compound & system & functional & remark & result \\
\hline
SiH2SiH2 on the Ru/Si-terminated CsCl-type RuSi(110) surface & - & rev-vdW-DF2 & a bond is so stretched that an adsorbate may be little more than its pieces & shortest bond from adsorbate Si to surface Ru 2.45 Å; shortest bond from adsorbate Si to surface Si 2.93 Å; Si-H bond length within the adsorbate 1.50 Å \\
Si2H6 adsorbed on a (0001) ruthenium surface already carrying 1.9 acetylacetonate groups per square nanometer & 1.59 nm² cell, acac: acetylacetonate & rev-vdW-DF2 & an adsorbate has partly split; it may split as it lands & shortest bond from adsorbate Si to surface Ru 2.34 Å; shortest bond from adsorbate H to surface Ru 1.68 Å; longest Si-H bond length within the adsorbate 1.86 Å; Si-Si bond length within the adsorbate 2.89 Å \\